| compound | symmetry | theory | result |
|---|---|---|---|
| Y3Rh2Sn | P4/mmm | r2SCAN | electrons per atom (filled shells, Y 4d) 2.0; band centre from the Fermi level (filled shells, Y 4d) -2.50 eV; electrons per atom (filled shells, Rh 4d) 8.4; band centre from the Fermi level (filled shells, Rh 4d) -2.51 eV; electrons per atom (filled shells, Sn 5s) 1.4; band centre from the Fermi level (filled shells, Sn 5s) -7.65 eV |
| PaTc2Al | P4/mmm | r2SCAN | states at the Fermi level per eV per atom of its element (Pa 6d) 0.26; states at the Fermi level per eV per atom of its element (Pa 5f) 0.42; states at the Fermi level per eV per atom of its element (Tc 4d) 1.04; states at the Fermi level per eV per atom of its element (Al 3p) 0.22 |
| Ag2MnSnTe4 | I-42m | HSE06 | theoretical least direct gap 0.77 eV |
| ZrGaSb | Fdd2 | r2SCAN | theoretical band gap 0.00 eV |